Calculated properties

Task: estimate the HSE06 result for a S dopant on an O site (1-fold site) in a sheet of O8 W2 Zr1 (1 in 24) (remark: doubtful).
Answer: E<sub>vac</sub> − E<sub>VBM</sub> 8.70 eV

Task: estimate the HSE06 result for the (110) surface of MgLa2O4 (space group Cmce) (5.0 Å film).
Answer: E<sub>vac</sub> − E<sub>VBM</sub> 5.17 eV

Q: What does LDA give for a Hg1 Mg2 Se3(010) slab (space group Cc, No. 9) (12.7 Å film)?
A: The E<sub>vac</sub> − E<sub>VBM</sub> is 6.09 eV.

Q: What does mBEEF give for a 2D slab of ordered ZrS<sub>1.25</sub>Se<sub>0.25</sub>Te<sub>0.5</sub> (space group Pm, No. 6) (1 layer)?
A: The E<sub>vac</sub> − E<sub>VBM</sub> is 5.54 eV.

Task: estimate the HSE12s result for a sheet of NbSe2IBr (space group P-1) (4 layers).
Answer: E<sub>vac</sub> − E<sub>VBM</sub> 5.74 eV

Task: estimate the rVV10 result for a sheet of RaGa2Br6 (space group R3) (2 layers) (remark: doubtful).
Answer: E<sub>vac</sub> − E<sub>VBM</sub> 6.84 eV

Task: estimate the HSE06 result for a neutral missing Se atom (site 6 of 6) in a sheet of ordered Hf<sub>0.75</sub>Zr<sub>0.25</sub>S<sub>0.5</sub>Se<sub>1.5</sub> (36-atom cell).
Answer: E<sub>vac</sub> − E<sub>VBM</sub> 4.71 eV

Q: What does r2SCAN give for a B1 In1 N2(110) slab (space group I-42d, No. 122) (9.5 Å film)?
A: The E<sub>vac</sub> − E<sub>VBM</sub> is 5.10 eV.

Task: estimate the OFR2 result for an Al1 Cl6 Fr2 Na1(110) slab (space group Fm-3m, No. 225) (14.6 Å film).
Answer: E<sub>vac</sub> − E<sub>VBM</sub> 6.37 eV

Task: estimate the rMS-RPBEl result for a Fe1 I1 O6 Rb1(11-20) slab (space group P312, No. 149) (10.1 Å film).
Answer: E<sub>vac</sub> − E<sub>VBM</sub> 6.25 eV

Q: What does r2SCAN give for a Bi2 Ge2 O7(110) slab (space group C2/m, No. 12) (17.0 Å film)?
A: The E<sub>vac</sub> − E<sub>VBM</sub> is 6.42 eV.

Task: estimate the PBEsol result for an In2 Mg1 Po4(101) slab (space group I-42m, No. 121) (17.1 Å film).
Answer: E<sub>vac</sub> − E<sub>VBM</sub> 4.77 eV

Task: estimate the N12 result for a 2D slab of ordered Sn<sub>0.8</sub>Ge<sub>0.2</sub>SSe (remark: doubtful).
Answer: E<sub>vac</sub> − E<sub>VBM</sub> 6.20 eV

Q: What does TM give for an Al1 Na1 Se2(001) slab (space group C2/m, No. 12) (11.3 Å film)?
A: The E<sub>vac</sub> − E<sub>VBM</sub> is 6.27 eV.

Task: estimate the PBEsol result for a (10-10)-oriented slab of O1 Rb2 (about 14 Å thick, with K for the outermost Rb).
Answer: E<sub>vac</sub> − E<sub>VBM</sub> 1.83 eV

Q: What does optB86b-vdW give for the (100) surface of Mg2CdS2Se (space group Cmc21) (18.5 Å film)?
A: The E<sub>vac</sub> − E<sub>VBM</sub> is 6.23 eV.